Compound; Symmetry; Theory; Result; experimental value
Al2V3O6; C2/m; r²SCAN+U; calculated least direct gap 2.52 eV; -
Li8Mn3Ti4O15; Cm, No. 8; r²SCAN+U; calculated least direct gap 1.93 eV; -
Sn3Sb2Te6; R-3m; r²SCAN+rVV10; calculated least direct gap 0.33 eV; -
chalcopyrite MgGeP2; -; HSE06 hybrid DFT; calculated least direct gap 2.07 eV; MgGeP2 (sphalerite, F-43m): band gap 2.0 eV
ZrO(CO3); P21/c; r2SCAN meta-GGA; calculated least direct gap 4.27 eV; -
Mg3TeS2; Cmc21, No. 36; HSE06 hybrid DFT; "calculated least direct gap 3.76 eV; calculated band gap with spin-orbit coupling 3.63 eV"; -
CdSe; I432, No. 211; HSE06 hybrid DFT; "calculated least direct gap 1.50 eV; calculated band gap with spin-orbit coupling 1.49 eV"; "CdSe (P63mc): band gap 1.7 eV (bulk); CdSe (phase not stated): band gap 1.74 eV (bulk material)"
AgReO4; F-43m, No. 216; HSE06 hybrid DFT; calculated least direct gap 4.93 eV; -